compound; space group; case; method; remark; closest iron–tellurium distance, charge state -2 [angstrom]; Fe displacement from the ideal lattice site, charge state -2 [angstrom]
2H-MoTe₂; No. 194; Fe_{Mo} defect; DFT-HSE06; this charge state isn't settled; 2.62; 0.01